at 0 K, r²SCAN run on RbIO3 (space group R3m) finished: largest clamped electro-optic coefficient = 8.15 pm/V, max. n³r^S/ε (ε parallel to the field) = 6.61 pm/V, constant-strain EO figure of merit n³r in the most favorable direction = 48.4 pm/V